First-principles data

* Sr2Ca2Au3 (R-3m): r2SCAN meta-GGA mean Bader charge (Sr) 1.27 e, mean Bader charge (Ca) 1.35 e, mean Bader charge (Au) -1.75 e
* La6GeP2Te3 (C2/m, no. 12): r2SCAN+rVV10 mean Bader charge (La) 1.60 e, mean Bader charge (Ge) -1.89 e, mean Bader charge (P) -1.85 e, mean Bader charge (Te) -1.33 e
* Au2MnNb (P4/mmm, no. 123): r2SCAN meta-GGA mean Bader charge (Nb) 1.01 e, mean Bader charge (Mn) 0.85 e, mean Bader charge (Au) -0.93 e
* AgZr3C (Cmcm, no. 63): r2SCAN meta-GGA mean Bader charge (Zr) 1.35 e, mean Bader charge (Ag) -1.75 e, mean Bader charge (C) -2.31 e